Relaxed structures from a DFT study of the etch step (*NH)2(*O)Si(OH) + HF(g) → (*NH)2(*O)SiF + H2O(g) (HF replacing OH) on amorphous Si2N2O with 1.7 NH2, 3.4 OH and 3.4 NH per nm²

They can include metastable forms, forms that only their symmetry keeps from distorting, and reference structures, such as a clean host or a free molecule. Many lattices were held, and may come from another functional. Learned potentials proposed many of the starting structures, and made any amorphous part.

A slab (1 F, 25 H, 38 N, 18 O and 35 Si atoms), relaxed in r2SCAN+rVV10 with the first 43 atoms held:
117
Lattice="10.922 0 0 0.0679 10.7905 0 0 0 25" pbc="T T F"
H 0.708 9.594 6
H 10.115 7.177 6.79
N 0.896 10.101 6.853
H 7.609 5.787 6.981
H 4.85 7.588 7.139
H 3.106 3.447 7.18
H 0.412 4.178 7.151
H 6.426 8.573 7.28
H 3.903 5.499 7.486
H 7.761 3.693 7.649
O 9.733 1.228 7.785
H 4.053 0.94 7.923
N 7.094 8.241 7.956
Si 10.594 10.637 7.956
N 2.712 3.195 8.079
Si 4.576 6.609 8.206
Si 7.427 6.565 8.23
Si 10.137 7.73 8.165
N 9.49 9.339 8.226
N 7.232 0.273 8.261
Si 1.631 9.395 8.302
H 3.095 9.39 8.338
N 7.762 3.069 8.437
Si 1.142 3.917 8.402
H 6.286 0.528 8.525
Si 8.35 1.501 8.583
N 0.922 7.84 8.628
Si 3.59 1.934 8.909
Si 7.85 9.495 8.861
N 6.018 6.035 9.082
N 8.939 6.819 9.06
N 0.775 10.541 9.269
N 3.588 7.161 9.469
O 0.424 2.97 9.571
N 1.164 5.246 9.554
Si 1.85 6.815 9.665
O 4.874 2.335 9.835
O 2.588 1.441 10.069
Si 8.107 3.356 10.133
N 8.503 1.684 10.305
N 9.365 4.446 10.44
Si 9.002 6.091 10.548
Si 0.161 4.258 10.594
Si 1.456 0.441 10.609
N 7.656 9.657 10.611
Si 6.16 5.463 10.727
N 6.686 3.827 10.955
Si 3.831 7.172 11.188
Si 7.769 0.538 11.256
Si 5.566 2.564 11.292
O 10.333 6.605 11.296
N 2.1 7.254 11.347
O 2.449 10.033 11.269
N 7.522 6.308 11.387
O 4.792 5.884 11.496
N 0.428 1.042 11.884
N 6.266 1.106 11.963
O 4.391 8.367 12.142
Si 1.801 8.779 12.064
N 0.13 9.107 12.065
O 4.604 3.356 12.314
N 0.416 4.018 12.324
Si 7.961 9.215 12.32
N 8.799 10.73 12.537
Si 10.423 7.642 12.554
Si 10.468 10.612 12.685
Si 0.825 2.413 12.875
Si 8.002 6.422 13.024
N 8.822 7.917 12.977
N 2.446 2.226 13.322
Si 5.916 0.184 13.446
N 6.63 9.336 13.411
Si 3.673 3.364 13.61
Si 10.754 5.072 13.71
N 0.361 6.742 13.702
N 2.304 8.675 13.715
Si 3.977 8.977 13.656
N 4.303 10.682 13.739
N 8.984 5.161 13.764
O 3.183 4.815 14.113
O 10.894 2.147 14.271
N 6.847 6.438 14.271
O 10.739 10.459 14.303
Si 3.231 1.116 14.408
O 6.587 1.007 14.698
Si 6.437 8.095 14.688
Si 1.371 7.674 14.778
N 4.349 2.41 14.894
O 6.813 3.679 14.857
Si 7.684 5.037 14.928
N 4.772 8.214 14.95
Si 0.314 0.873 15.246
N 0.609 4.573 15.153
Si 5.987 2.364 15.4
H 4.237 7.471 15.402
N 2.01 0.652 15.499
Si 2.247 5.012 15.472
H 10.778 9.093 15.532
H 0.33 3.69 15.554
N 2.354 6.682 15.778
O 0.495 8.468 15.905
O 7.398 8.41 15.978
H 7.511 9.339 16.206
H 2.279 10.748 16.211
H 3.404 3.432 16.48
N 8.249 5.194 16.576
O 10.475 0.901 16.652
O 2.802 4.153 16.729
H 8.91 5.961 16.686
H 2.208 6.919 16.755
H 9.937 1.672 16.918
H 8.789 3.955 17.027
N 6.114 2.391 17.089
H 7.49 5.352 17.237
F 9.054 3.008 17.384
H 7.04 2.398 17.502
H 5.474 1.848 17.65

A slab (24 H, 38 N, 18 O and 35 Si atoms), relaxed in r2SCAN+rVV10 with the first 43 atoms held:
115
Lattice="10.922 0 0 0.0679 10.7905 0 0 0 25" pbc="T T F"
H 0.708 9.594 6
H 10.115 7.177 6.79
N 0.896 10.101 6.853
H 7.609 5.787 6.981
H 4.85 7.588 7.139
H 3.106 3.447 7.18
H 0.412 4.178 7.151
H 6.426 8.573 7.28
H 3.903 5.499 7.486
H 7.761 3.693 7.649
O 9.733 1.228 7.785
H 4.053 0.94 7.923
N 7.094 8.241 7.956
Si 10.594 10.637 7.956
N 2.712 3.195 8.079
Si 4.576 6.609 8.206
Si 7.427 6.565 8.23
Si 10.137 7.73 8.165
N 9.49 9.339 8.226
N 7.232 0.273 8.261
Si 1.631 9.395 8.302
H 3.095 9.39 8.338
N 7.762 3.069 8.437
Si 1.142 3.917 8.402
H 6.286 0.528 8.525
Si 8.35 1.501 8.583
N 0.922 7.84 8.628
Si 3.59 1.934 8.909
Si 7.85 9.495 8.861
N 6.018 6.035 9.082
N 8.939 6.819 9.06
N 0.775 10.541 9.269
N 3.588 7.161 9.469
O 0.424 2.97 9.571
N 1.164 5.246 9.554
Si 1.85 6.815 9.665
O 4.874 2.335 9.835
O 2.588 1.441 10.069
Si 8.107 3.356 10.133
N 8.503 1.684 10.305
N 9.365 4.446 10.44
Si 9.002 6.091 10.548
Si 0.161 4.258 10.594
Si 1.458 0.439 10.608
N 7.654 9.657 10.609
Si 6.163 5.465 10.73
N 6.687 3.827 10.954
Si 3.832 7.17 11.187
Si 7.766 0.536 11.253
Si 5.567 2.566 11.29
O 10.336 6.607 11.292
N 2.101 7.253 11.347
O 2.451 10.032 11.268
N 7.524 6.306 11.393
O 4.792 5.882 11.496
N 0.432 1.04 11.886
N 6.265 1.106 11.962
O 4.391 8.366 12.139
Si 1.804 8.779 12.065
N 0.133 9.108 12.072
O 4.601 3.354 12.311
N 0.422 4.021 12.322
Si 7.959 9.209 12.317
N 8.796 10.728 12.534
Si 10.424 7.64 12.554
Si 10.464 10.612 12.679
Si 0.831 2.419 12.868
Si 8.005 6.415 13.037
N 8.824 7.917 12.973
N 2.448 2.228 13.329
Si 5.916 0.178 13.441
N 6.626 9.333 13.404
Si 3.68 3.364 13.612
Si 10.754 5.073 13.716
N 0.367 6.743 13.702
N 2.308 8.677 13.715
Si 3.983 8.972 13.654
N 4.304 10.679 13.742
N 8.993 5.162 13.769
O 3.197 4.815 14.12
O 10.899 2.147 14.262
N 6.867 6.447 14.29
O 10.708 10.467 14.31
Si 3.238 1.116 14.408
O 6.592 1 14.7
Si 6.442 8.091 14.691
O 6.786 3.704 14.811
Si 1.378 7.67 14.776
N 4.359 2.402 14.891
N 4.773 8.209 14.948
Si 7.712 5.037 14.974
N 0.626 4.566 15.147
Si 0.332 0.875 15.224
Si 6.006 2.383 15.367
H 4.242 7.46 15.393
N 2.012 0.648 15.505
Si 2.257 5.01 15.475
H 10.781 9.083 15.521
H 0.31 3.719 15.594
N 2.361 6.681 15.778
O 0.514 8.482 15.904
O 7.382 8.476 15.979
H 7.402 9.417 16.183
H 2.268 10.678 16.153
H 3.418 3.44 16.507
H 9.551 1.017 16.636
N 8.271 5.09 16.574
O 10.512 0.978 16.661
O 2.81 4.159 16.74
H 8.961 5.801 16.788
H 2.217 6.919 16.755
N 6.198 2.407 17.056
H 7.579 5.059 17.312
H 7.063 2.739 17.457
H 5.76 1.721 17.652
